First-principles data

Formula; Symmetry; Case; Theory; Remark; Result
trigonal Mo4W2Nb3; P-3m1; Ag substitutional on Mo (Ag_Mo) (next to 4 Nb and 4 W), 1/16 substitution; r2SCAN meta-GGA; -; near-Fermi-level density of states (DOS, window half-width ≈ 0.4 eV) 0.552 states/eV per atom
tetragonal Zn2La3; I4/mmm; (1 0 1) face, 11.0 Å thin film; DFT-LDA; -; near-Fermi-level density of states (DOS, window half-width ≈ 0.2 eV) 1.179 states/eV per atom
tetragonal MgLiBN2; I-4m2; (1 0 0) face, 7.6 Å thin film; rMS-RPBEl; doubtful: it includes the strain energy of another functional's geometry; γ_surf 0.6 J/m2
rhombohedral Sc2CF2; R-3m; sheet, 1L; HSE06+D3; -; cleavage energy 0.3 J/m2
tetragonal Au4RhY5; P4/mmm; -; PET-OMAD-S (machine-learned potential); -; "G_Hill 33.38 GPa; polycrystalline Young's modulus (Hill) 89.49 GPa; stiffness matrix element C11 132.2 GPa; stiffness matrix element C12 74.90 GPa; stiffness matrix element C13 73.87 GPa; stiffness matrix element C33 132.7 GPa"
CeO2; -; (111) film, about 9 Å thick, with Se for the outermost O; DFT (PBEsol); -; ionization energy 6.7 eV
TiTa2Ru5Al2; P4/mmm; -; HISS; -; computed band gap E_g 0.0 eV
tetragonal Cu2CoTi; P4/mmm; -; PBEsol+DMFT; -; "maximum dynamically screened moment of a d shell in the paramagnetic state 0.312 Bohr magnetons; max. d-shell μ_inst 1.654 Bohr magnetons; quasiparticle mass enhancement 1.226"
Ti2MnRh2CoAl2; P-4m2; Fe substituting for Co, 1 in 4; r2SCAN meta-GGA; -; ΔE_sub 0.6 eV
TaNb3Ti2C6; C2/m; (110) surface, 8.9 Å film; r2SCAN meta-GGA; -; "average nearest-neighbor distance 2.079 Å; height difference between the highest and lowest nuclei in the film 7.864 Å; smallest interatomic separation 1.973 Å"
monoclinic Pd8Fe2Sb; C2/m; (1 0 0) face, 13.3 Å thin film; DFT (PBEsol); -; γ_surf 2.1 J/m2
La2ScFeO6; P-1; neutral La vacancy, 30-atom cell; HSE06 hybrid DFT; "not the ground state; doubtful"; computed largest gap near E_F 1.425 eV